Task: estimate the r2SCAN result for Zr4AlGe7 (space group No. 119).
Answer: formation energy from the elements -0.64 eV per atom

Q: What does r²SCAN+rVV10 give for La4Rh3 (space group I-43d)?
A: The formation energy from the elements is -0.71 eV per atom.

Task: estimate the r2SCAN result for Fe47AlGe16 (space group No. 139).
Answer: formation energy from the elements -0.07 eV per atom

Task: estimate the r²SCAN0 result for Ca3Sn2O7 (space group No. 36).
Answer: formation energy from the elements -2.60 eV per atom

Q: What does r2SCAN give for Zn2Ta2O7 (space group P-1)?
A: The formation energy from the elements is -2.59 eV per atom.

In the lab, Al2O3 (R-3c) shows a formation enthalpy of -1669.8 kJ/mol, or -3.4613 eV/atom (α, 298 K).
Task: estimate the r2SCAN result for alpha-aluminum(III) oxide (space group No. 167).
Answer: formation energy from the elements -3.33 eV per atom

Task: estimate the r2SCAN result for Ti2Ge3 (space group No. 69).
Answer: formation energy from the elements -0.39 eV per atom

Task: estimate the r2SCAN result for Nb26Au (space group No. 229) (NM calculation).
Answer: formation energy from the elements -0.02 eV per atom